Simulation summary

Compound, Case, Method, Remark, Core-level C 1s binding-energy shift (relative to C bonded to 3 H and N in gaseous Hf(NEtMe)4) [eV], Initial-state part of the C 1s shift (relative to C bonded to 3 H and N in gaseous Hf(NEtMe)4) [eV], Final-state (screening) part of the C 1s shift (relative to C bonded to 3 H and N in gaseous Hf(NEtMe)4) [eV]
α-cristobalite SiO2(101) surface with 4.9 single silanol groups per nm², "C atom (in C8H21HfN2O2; bonded to 3 H and N; one of 2 alike) of the adsorbed product of the step O-Hf(NEtMe)3* + glycol → O-Hf(NEtMe)2(OCH2CH2OH)* + HNEtMe (earlier: Hf(NEtMe)4 binds at O-H and loses NEtMe as HNEtMe), at a coverage of 0.61/nm²", r2SCAN ΔSCF on r2SCAN+rVV10 geometries, not checked against measurements; the product may have lower forms, 0.17, 0.53, -0.36